Calculated properties

Task: estimate the r2SCAN+rVV10 result for the band of the Si-O stretch of OH bonded to Si (mixed with the bend of OH bonded to Si; the higher in wavenumber of 2 such; one mode per cell) at the reacting site before the step O-SiHCl2* + H2O → O-SiHCl(OH)* + HCl (earlier: SiHCl3 binds at O-H and loses Cl as HCl) on amorphous SiO<sub>2</sub> with 4.1 OH/nm² (lateral cell size 1.5 nm²) (remark: such values missed their lab check in r2SCAN+rVV10; one small patch, and a learned potential made the glass).
Answer: harmonic frequency ω 992 cm⁻¹

Q: What does RPBE at r2SCAN's lattice give for the N–N complex (N<sub>Si</sub>–N<sub>Si</sub>) in diamond cubic Si (charge 0, D3d symmetry, local vibrational mode: the 2nd highest of 2, shared by the defect's N and N, 2-fold degenerate)?
A: The harmonic frequency calculated in the 64-atom host supercell with one k-point is 654 cm⁻¹.

Task: estimate the r2SCAN+rVV10 result for the band of the torsion of OH bonded to Hf (mixed with the Hf-O stretch of OH bonded to Hf; one mode per cell) at the reacting site before the step OH* + aniline → NHPh* + H2O on hydroxylated m-HfO<sub>2</sub>(-111) with 2.3 terminal and 2.3 bridging OH groups per nm² (lateral cell size 1.3 nm²) (remark: such values missed their lab check in r2SCAN+rVV10).
Answer: harmonic frequency ω 533 cm⁻¹

Task: estimate the GGA-PBEsol result for the band of the symmetric Si-C stretch of CH3 bonded to Si (mixed with the Si-N stretch of N bonded to two C and Si; one mode per cell) at the reacting site after the step N-H* + SiMe2(NMe2)2 → N-SiMe2(NMe2)* + HNMe2 on (0001)-oriented β-Si<sub>3</sub>N<sub>4</sub> with 6.0 NH<sub>2</sub> and 6.0 NH surface species per nm² (lateral cell size 1.5 nm²) (remark: such values missed their lab check in r2SCAN+rVV10; the product may have lower forms).
Answer: harmonic frequency ω 671 cm⁻¹